alpha-aluminum oxide, substitutional Y on the Al site next to substitutional Ga on the Al site, charge -1, spin 1/2, about C1 symmetry, nucleus: O with 3 Al at 1.83 to 1.97 Å and 1 Ga at 1.88 Å, 1.88 Å from the atom with the most spin by HSE (remark: this charge is never the stable one) -> p-projected spin magnetization within the atom's PAW sphere 0.025 electrons